When an O atom (bonded to 1 In, 1 Ga and 1 Zn; 3.71 Å from the defect) at interstitial H (charge -1; as H on metal; nearest metals Zn at 1.6 Å, In at 2.1 Å, Ga at 2.7 Å, In at 2.8 Å and In at 3.3 Å) in In-Ga-Zn oxide (amorphous, 2:2:1 metal atomic ratio) is calculated with HSE06 on r2SCAN geometries (remark: such values missed their lab check; a learned potential made the glass; usually not the lowest form at this charge; includes a lasting rearrangement of the glass), the ¹⁷O quadrupole coupling constant (C_Q) is 6.37 MHz.
When the clean Cu(100) surface after uptake of 15.8 O atoms/nm² (surface unit cell of 1.01 nm²) is calculated with r2SCAN+rVV10 (remark: a rebuilt layer, which a real surface needn't reach; r2SCAN+rVV10's magnetism here may be an artefact), the ⟨q_Bader⟩ before modification, lifted surface Cu bonded to 2 added O is -0.02 e, the mean Bader charge of lifted surface Cu bonded to 2 O from the added atoms, after modification is 0.76 e, the bond length d_avg before modification (unbroken backbonds to Cu neighbors, lifted surface Cu coordinated to 2 added O) is 2.517 Å and the mean interatomic distance r(Cu–Cu) in the intact back bonds once the surface is modified, for a lifted surface Cu with 2 added O attached is 2.599 Å.
We ran CCSD(T)//ωB97X-D3(BJ) on electron-impact ion-pair formation from gas-phase SnBr2 giving SnBr⁺ and Br⁻ (remark: not checked against measurements) and found that its thermochemical onset at 0 K is 7.13 eV.
When an O atom (bonded to 3 In and 1 Zn; 3.12 Å from the defect) at an O vacancy (charge 0; the missing O was bonded to 3 In; nearest metals In at 1.9 Å, In at 2.5 Å, In at 2.5 Å, In at 3.1 Å and In at 3.3 Å) in amorphous ternary oxide containing indium and zinc in a mole ratio of 5 to 1 is calculated with DFT (r2SCAN) (remark: such values missed their lab check; a learned potential made the glass; it may ionize in a larger cell), the ¹⁷O quadrupole coupling constant (C_Q) is 1.17 MHz and the electric field gradient asymmetry parameter is 0.86.
When a perfect crystal of CsCl-type IrAl (tension normal to (111) at 0 K, lateral lattice fixed, no shear, smallest cell so no slip is possible, tensile stress positive) is calculated with DFT-PBEsol, the σnn(ε = 18%) is 33.4 GPa, the σnn(ε = 21%) is 34.5 GPa, the σnn(ε = 24%) is 35.2 GPa, the σnn(ε = 27%) is 35.5 GPa, the σnn(ε = 30%) is 35.7 GPa and the σnn(ε = 30.75%) is 35.7 GPa.
When bis(ethylcyclopentadienyl)ruthenium adsorbed on a full inhibitor layer of (dimethylamino)trimethylsilane (bound by SiMe3(NMe2) + H* → SiC3H9* + C2H7N; 2.8 per nm²), less one molecule per cell, on amorphous SiO2 with 4.1 OH per nm² (1.45 nm² cell, gas at 10 Pa) is calculated with transition-state theory on ωB97M-V//r2SCAN+rVV10 (remark: not checked against measurements; one patch of a glass that a learned potential made; the slab has a lower form; with estimated vibrations), the log₁₀ of the equilibrium fractional surface coverage of the undissociated molecule at 250 °C, reactions excluded is -6.7.
We ran transition-state theory on r2SCAN+rVV10 on a single Ru adatom on a pseudomorphic two-layer Au film on Ru(0001) (remark: not checked against measurements; the adatom is metastable, as it's lower once it enters or rearranges the surface; the added element's arrangement is assumed) and found that its adatom hop rate per path along the easy diffusion direction at 25 °C is 2.1e+07 s⁻¹, its adatom hop rate per path along the easy diffusion direction at 100 °C is 2.2e+08 s⁻¹, its adatom hop rate per path along the easy diffusion direction at 250 °C is 3.1e+09 s⁻¹ and its adatom hop rate per path along the easy diffusion direction at 400 °C is 1.3e+10 s⁻¹.
When the gas-phase dissociative electron attachment e⁻ + HfBr(NMe2) → HfBr⁻ + NMe2 is calculated with r2SCAN-D4//ωB97X-D3(BJ) (remark: not checked against measurements; the spin-orbit correction may lower a closed shell slightly too much), the thermochemical onset at 0 K is 3.31 eV.
When the loss of one N(CH3)2 ligand from Al(N(CH3)2)2(acac)* to form Al(N(CH3)2)(acac)* and N(CH3)2* on the Al/Co termination of CoAl(110) (acac: acetylacetonate) is calculated with r2SCAN+rVV10//rev-vdW-DF2 (remark: the same calculation in rev-vdW-DF2 missed its lab check; the program warned about an electronic state; the slab's lower magnetic state isn't used), the Ea from the adsorbed reactant is 1.13 eV and the TS energy vs. gas-phase reactant is -1.86 eV.
We ran transition-state theory on optB88-vdW//r2SCAN+rVV10 on the reaction Mo(PhEt)2 → Mo(PhEt)* + PhEt* (Mo(PhEt)2 = bis(ethylbenzene)molybdenum) at a full inhibitor layer of butylphosphonic acid (bound by BuPO3H2 → PC4H10O3* + ½ H2; 5.9 per nm²) on bare molybdenum(110) (at a gas pressure of 10 Pa, in a 1.54 nm² simulation cell) (remark: not checked against measurements; a structure isn't fully relaxed; a surface atom is drawn up, over an unknown barrier; from a constrained structure, not a true saddle; its electronic state is in doubt; with estimated vibrations) and found that its log10 of the rate constant from the adsorbed state in s⁻¹ at 250 °C is -69.7.
We ran PBEsol on r2SCAN+rVV10 geometries on a free-standing (001) film of 8 cation layers cut from polar orthorhombic (Pca21) ZrO2 (polar axis c, with 1 × (OH⁻ added on the positive face and H⁺ added on the negative face) per 27 Å² cell) (remark: not checked against measurements; rough, as the bare film leaves this phase) and found that its E(products) − E(reactants) per pair of charges put on the faces when the bare slab takes up H2O is -1.059 eV.
We ran r2SCAN+rVV10 on wurtzite AlN alloyed with Sc at 25% of the cation sites ((0001) film, equibiaxial strain +2%, one SQS realization, cell contents Al36Sc12N48) and found that its average Born effective charge of Al perpendicular to the c axis is 2.62 e, its average cc component of the Born effective charge tensor of Al is 2.78 e, its average Born effective charge of Sc perpendicular to the c axis is 2.96 e, its average cc component of the Born effective charge tensor of Sc is 3.33 e, its average Born effective charge of N perpendicular to the c axis is -2.70 e and its average cc component of the Born effective charge tensor of N is -2.91 e.
When a palladium atom occupying a hafnium lattice site in monoclinic HfO2 in P2_1/c (total spin moment of 0 μB in the -2 charge state and 1 μB in the -3 charge state) is calculated with HISS (remark: such values missed their lab check), the classical (Franck-Condon) emission energy for radiative electron capture at charge -2 is 0.12 eV and the Franck-Condon photoionization energy for electron release from charge -3 is 3.09 eV.
We ran LAK on r2SCAN geometries on an O atom (bonded to 1 In and 2 Ga at 1.88 to 2.10 Å) in amorphous InGaZnO4 (cooled at 3 K/ps) (defect-free, quenched sample 5) (remark: such values missed their lab check; a learned potential made the glass) and found that its ¹⁷O quadrupole coupling constant (C_Q) is 5.59 MHz.
When Zn in place of one Pd atom 3.9 Å below the Pd(100) surface is calculated with BEEF-vdW on rescaled rev-vdW-DF2 geometries (remark: the same calculation in rev-vdW-DF2 missed its lab check on pure metals), the Zn-for-Pd substitution energy vs. solid zinc and palladium is -1.50 eV.
We ran ωB97M-V//ωB97X-D3(BJ) on the gas-phase DEA reaction SiH3(OAc) + e⁻ → SiH2(OAc) + H⁻ (remark: not checked against measurements) and found that its thermochemical onset at 0 K is 3.23 eV.